SevenNet-l3i5 (machine-learned potential) gives SrCuTeO6 in P-31m a polycrystalline transverse sound velocity of 2.064 km s⁻¹ and an elastic Debye temperature θD of 283.4 K.
DFT-PBEsol predicts that BeCdZnSe3 in Imm2, orthorhombic has a polycrystalline transverse sound velocity of 2.227 km s⁻¹ and an elastic Debye temperature θD of 264.2 K.